Calculated properties

Crystal & Case & Theory & Remark & net per-cycle N growth at 400 °C [atoms/nm²] & net per-cycle Ta growth at 400 °C [atoms/nm²] \\
\hline
thermal ALD of TaN on N-terminated ε-TaN(10-11) from Ta(N(CH3)2)5, then N2H4 & doses: 10 Pa for 2 s then 100 Pa for 10 s, with 5 s purges & a mean-field microkinetic model on rev-vdW-DF2 (worse than guessing on published processes) & this model missed its lab check; the model lacks some of a nitride's states, so a lack of growth may be false; the model has no sink for the precursor's carbon, so any that stays limits growth; no growth of TaN; that may be false, as this functional puts deposition too far uphill; the amount may depend on the film's assumed reach & 0.013 & 0.011 \\